When Hf-site Nb in O-enriched Mo(110)/m-HfO2(010)/Mo(110) (+5.6 O/nm²) (interface 1, m-HfO2 side, 3.2 Å from the electrode's surface plane, site bonded to 7 O, 9.4×10¹³ /cm²) is calculated with LAK (remark: one site in one model), the number of electrons donated to the metal gate by the defect, Bader partitioning is 0.33 and the QTAIM atomic charge of Nb is 2.86 e.
When interstitial N in a stack of a-Al2O3 between Mo(110) electrodes, O-enriched by 6.2 per nm² (N = 8.9×10¹³ cm⁻², 1.3 Å from the electrode's outermost plane at interface 1) is calculated with DFT-HSE06 (remark: one site in one model; the defect moves or rebonds away from this site), the number of electrons donated to the metal gate by the defect, Bader partitioning is -1.19 and the QTAIM atomic charge of N is -1.58 e.
When N replacing O in the Ru(0001) / a-SiO2 / Ru(0001) stack with 1.1 O atoms per nm² in excess (at interface 1, 1.2 Å away from the last atomic plane of the electrode, bonded to 1×Ru and 1×Si, 10.5×10¹³ cm⁻²) is calculated with LAK (remark: one site in one model; the defect moves or rebonds away from this site), the number of electrons donated to the metal gate by the defect, Bader partitioning is -0.21 and the QTAIM atomic charge of N is -1.57 e.
We ran LAK on an O vacancy in a stack of amorphous Al2O3 between TiN(001) electrodes with 5.2 more O per nm² (3.9 Å from the electrode's outer plane at interface 1, in the amorphous Al2O3, at a site bonded to 3 Al, 8.6×10¹³ per cm²) (remark: one site in one model) and found that its number of electrons donated to the metal gate by the defect, Bader partitioning is 0.88.
When Al on Hf's site in a stack of monoclinic HfO2(010) between TiN(001) electrodes with 3.7 more O per nm² (3.3 Å from the electrode's outer plane at interface 1, in the monoclinic HfO2, at a site bonded to 6 O, 9.4×10¹³ per cm²) is calculated with LAK (remark: one site in one model), the number of electrons donated to the metal gate by the defect, Bader partitioning is -0.39 and the QTAIM atomic charge of Al is 2.60 e.
When Si-substituted Al site in an a-Al2O3 stack with TaN(001) electrodes on both sides and 4.8 more O per square nanometre (site 2.9 Å from the electrode's outer plane (interface 1), 4 O neighbours, 8.0×10¹³ /cm²) is calculated with LAK (remark: one site in one model), the number of electrons donated to the metal gate by the defect, Bader partitioning is 0.42 and the QTAIM atomic charge of Si is 3.33 e.
When Al on Si's site in a stack of amorphous SiO2 between TiN(001) electrodes with 1.7 more O per nm² (2.1 Å from the electrode's outer plane at interface 1, at a site bonded to 1 N + 3 O, 8.6×10¹³ per cm²) is calculated with DFT-r2SCAN (remark: one site in one model), the number of electrons donated to the metal gate by the defect, Bader partitioning is -0.57, the distance from the Al atom to its nearest bonded neighbour, O is 1.71 Å and the QTAIM atomic charge of Al is 2.56 e.
We ran DFT-HSE06 on an O vacancy in a stack of amorphous HfO2 and amorphous SiO2 between TiN(001) electrodes with 1.7 more O per nm² (4.1 Å from the electrode's outer plane at interface 2 (with the amorphous SiO2), in the amorphous SiO2, at a site bonded to 2 Si, 8.6×10¹³ per cm²) (remark: one site in one model) and found that its number of electrons donated to the metal gate by the defect, Bader partitioning is 0.02 and its shortest distance across the vacancy, Si-Si is 2.40 Å.
When interstitial O in a stack of amorphous Ta2O5 between TiN(001) electrodes with 5.2 more O per nm² (1.8 Å from the electrode's outer plane at interface 2, 8.6×10¹³ per cm²) is calculated with DFT-HSE06 (remark: one site in one model; includes another atom's leaving its site), the number of electrons donated to the metal gate by the defect, Bader partitioning is -1.41 and the QTAIM atomic charge of O is -1.07 e.
When N_i in an m-ZrO2(010) stack with TiN(001) electrodes on both sides (N = 9.2×10¹³ cm⁻², 2.0 Å from the electrode's outermost plane at interface 1) is calculated with DFT-HSE06 (remark: one site in one model; the defect moves or rebonds away from this site), the number of electrons donated to the metal gate by the defect, Bader partitioning is -1.16 and the QTAIM atomic charge of N is -1.69 e.
We ran DFT-HSE06 on Cl in place of O in the W(001)/Hf0.5Zr0.5O2 (orthorhombic)/W(001) heterostructure (at interface 1, 2.3 Å away from the last atomic plane of the electrode, bonded to 2×Hf and 1×W, 7.5×10¹³ cm⁻²) (remark: one site in one model) and found that its number of electrons donated to the metal gate by the defect, Bader partitioning is 0.30 and its QTAIM atomic charge of Cl is -0.78 e.
We ran DFT-HSE06 on an O vacancy in a stack of orthorhombic Hf0.5Zr0.5O2 between TiN(111) electrodes with 5.6 more O per nm² (1.5 Å from the electrode's outer plane at interface 1, at a site bonded to 2 Hf + 3 Ti, 6.3×10¹³ per cm²) (remark: one site in one model; the defect moves or rebonds away from this site; run without spin) and found that its number of electrons donated to the metal gate by the defect, Bader partitioning is 1.43.
When Hf-site La in O-enriched W(110)/m-HfO2(010)/W(110) (+5.6 O/nm²) (site 2.7 Å from the electrode's outer plane (interface 1), 6 O neighbours, 9.4×10¹³ /cm²) is calculated with DFT-HSE06 (remark: one site in one model), the number of electrons donated to the metal gate by the defect, Bader partitioning is -0.37 and the QTAIM atomic charge of La is 2.07 e.
We ran LAK on substitutional Y at the Hf site in amorphous HfO2 between two Ru(0001) electrodes (at interface 1, 2.7 Å away from the last atomic plane of the electrode, bonded to 5×O and 3×Ru, 10.5×10¹³ cm⁻²) (remark: one site in one model) and found that its number of electrons donated to the metal gate by the defect, Bader partitioning is -0.34 and its QTAIM atomic charge of Y is 2.19 e.
When Si on Hf's site in a stack of monoclinic HfO2(010) between Pt(111) electrodes (3.2 Å from the electrode's outer plane at interface 1, in the monoclinic HfO2, at a site bonded to 7 O, 9.4×10¹³ per cm²) is calculated with DFT-PBEsol (remark: one site in one model; the defect moves or rebonds away from this site), the number of electrons donated to the metal gate by the defect, Bader partitioning is -0.09 and the QTAIM atomic charge of Si is 3.22 e.
When an O vacancy in a stack of monoclinic HfO2(001) between TaN(001) electrodes (1.9 Å from the electrode's outer plane at interface 2, at a site bonded to 2 Hf + 1 Ta, 7.5×10¹³ per cm²) is calculated with DFT-r2SCAN (remark: one site in one model; includes another atom's leaving its site; unstable Bader basins), the number of electrons donated to the metal gate by the defect, Bader partitioning is 0.94.
We ran DFT-HSE06 on Ti3AlC(001)/a-HfO2/Ti3AlC(001) stack with an interstitial F (N = 7.2×10¹³ cm⁻², 1.7 Å from the electrode's outermost plane at interface 1) (remark: one site in one model; includes a false magnetism of the electrode) and found that its number of electrons donated to the metal gate by the defect, Bader partitioning is -0.33 and its QTAIM atomic charge of F is -0.84 e.
We ran DFT-r2SCAN on O_i in a supercell of m-HfO2(001) between TaC(001) electrode slabs (N = 7.5×10¹³ cm⁻², 2.6 Å from the electrode's outermost plane at interface 1) (remark: one site in one model; the defect moves or rebonds away from this site) and found that its number of electrons donated to the metal gate by the defect, Bader partitioning is -0.92, its distance from the O atom to its nearest bonded neighbour, Hf is 1.9 Å and its QTAIM atomic charge of O is -1.26 e.
When substitutional N at the O site in amorphous Al2O3 between two Pt(111) electrodes (at interface 1, 1.1 Å away from the last atomic plane of the electrode, bonded to 2×Al and 1×Pt, 9.9×10¹³ cm⁻²) is calculated with DFT-HSE06 (remark: one site in one model; the defect moves or rebonds away from this site; run without spin), the number of electrons donated to the metal gate by the defect, Bader partitioning is 0.01 and the QTAIM atomic charge of N is -1.04 e.
We ran DFT-r2SCAN on O interstitial in a metal–insulator–metal stack of amorphous SiO2 with Pt(111) electrodes (N = 9.9×10¹³ cm⁻², 1.0 Å from the electrode's outermost plane at interface 2) (remark: one site in one model) and found that its number of electrons donated to the metal gate by the defect, Bader partitioning is -0.73, its distance from the O atom to its nearest bonded neighbour, Pt is 2 Å and its QTAIM atomic charge of O is -0.75 e.
When interstitial O in a metal/insulator/metal stack of amorphous SiO2 between W(110) electrodes, with 1.8 more O per nm² (N = 8.8×10¹³ cm⁻², 2.0 Å from the electrode's outermost plane at interface 2) is calculated with LAK (remark: one site in one model), the number of electrons donated to the metal gate by the defect, Bader partitioning is -0.26 and the QTAIM atomic charge of O is -1.49 e.
When F replacing O in the Mo(110) / a-SiO2 / Mo(110) stack with 1.8 O atoms per nm² in excess (in a-SiO2, 4.6 Å from the outermost atomic plane of the electrode at interface 1, coordinated by 2 Si, 8.9×10¹³ cm⁻²) is calculated with DFT-r2SCAN (remark: one site in one model; includes another atom's leaving its site), the number of electrons donated to the metal gate by the defect, Bader partitioning is -0.70, the QTAIM atomic charge of F is -0.86 e and the distance from the F atom to its nearest bonded neighbour, Si is 1.56 Å.
We ran DFT-HSE06 on N replacing O in the W(110) / a-Al2O3 / W(110) stack with 6.2 O atoms per nm² in excess (in a-Al2O3, 8.8 Å from the outermost atomic plane of the electrode at interface 1, coordinated by 3 Al, 8.8×10¹³ cm⁻²) (remark: one site in one model; includes another atom's leaving its site; unstable Bader basins) and found that its number of electrons donated to the metal gate by the defect, Bader partitioning is -0.45 and its QTAIM atomic charge of N is -2.44 e.